Task: estimate the r2SCAN+rVV10 result for a top In atom (originally bonded to 3 O and 3 F) carrying 1 NMe2 (the surface has 1 F fewer) on fluorinated bixbyite In2O3(111), with 3.4 F per nm² (1.78 nm² cell).
Answer: Bader charge of the In atom 1.94 e, total Bader charge of the ligands -0.45 e, outward displacement of the In atom 0.18 Å, length of the In atom's shortest bond to the surface 2.13 Å and number of the In atom's remaining bonds to the surface 5